Computed values

r2SCAN+rVV10 predicts that a film of tetragonal MnPt(101) on hexagonal AlN(11-20) has a shortest distance across of 2.01 Å and an interface dipole of 0.876 eV. r2SCAN+rVV10 with HSE06 band edges predicts that PtSSe on WSeS (remark: this method failed a lab check: barrier for holes) has a hole barrier from the lower sheet into the upper of 0.119 eV. r2SCAN+rVV10 predicts that P-3m1 MgO2H2(0001) on P-3m1 SrMg2Sb2(0001), fit 2 has a work of separation of 0.517 J/m², a shortest distance across of 2.18 Å and an interface dipole of -3.09 eV. r2SCAN+rVV10 with HSE06 band edges gives trigonal ZrS2(0001) on top of hexagonal MgTe(10-10) a valence offset (film less substrate) of -0.763 eV and a conduction offset (film less substrate) of -2.20 eV. r2SCAN+rVV10 predicts that Ta4CN (P21/c) has a work of adhesion to Cu(111) by r2SCAN+rVV10 of 3.25 J/m², an energy of the interface with Cu(111) by r2SCAN+rVV10 of 1.68 J/m² and a wetting ratio with Cu(111) by r2SCAN+rVV10 of 0.87. HSE06 with spin–orbit coupling predicts that In0.8125Ga0.1875As/AlAs0.5625Sb0.4375, strained to InAs (001) has an electron barrier from the first layer into the second of 0.976 eV, a hole barrier from the first layer into the second of 0.0529 eV, a calculated first layer's gap of 0.262 eV and a calculated second layer's gap of 1.29 eV. r2SCAN+rVV10 with HSE06 band edges predicts that cubic YN(100) on top of rhombohedral Th3N4(01-15) has a valence offset (film less substrate) of -0.211 eV and a conduction offset (film less substrate) of -1.38 eV. r2SCAN+rVV10 with HSE06 band edges gives P4/nmm WO3(001) on P-31m CaSb2O6(10-12) a valence offset (film less substrate) of -0.404 eV and a conduction offset (film less substrate) of -3.54 eV. r2SCAN+rVV10 gives 1L PtSe2/IrO2(110) a unrelaxed work of separation of 1.08 J/m², a spacing of 1.61 Å, a work function of the contact of 6.05 eV and a change of vacuum level on adding the sheet of -1.19 eV. HSE06 with spin–orbit coupling predicts that In0.1875Ga0.8125Sb/In0.0625Al0.9375Sb, strained to GaSb (001) has an electron barrier from the first layer into the second of 0.527 eV, a hole barrier from the first layer into the second of 0.450 eV, a calculated first layer's gap of 0.425 eV and a calculated second layer's gap of 1.40 eV. r2SCAN+rVV10 with HSE06 band edges predicts that cubic CaS(100) on top of tetragonal TmOI(001) (remark: 4f levels left out) has a valence offset (film less substrate) of 1.66 eV and a conduction offset (film less substrate) of 1.04 eV. r2SCAN+rVV10 with HSE06 band edges gives Fm-3m LiCl(100) on P63mc MgTe(11-20) a valence offset (film less substrate) of -3.40 eV and a conduction offset (film less substrate) of 1.38 eV.